N(CH3)2 adsorbed on Si-terminated tetragonal MoSi2(112) precovered with 1.2 N(CH3)2 per nm², in-plane cell area 1.65 nm² by rev-vdW-DF2 (remark: this method missed its lab check on clean surfaces; the clean surface's cell may differ in width) => change in adsorption energy from the clean surface (positive if weaker) 0.03 eV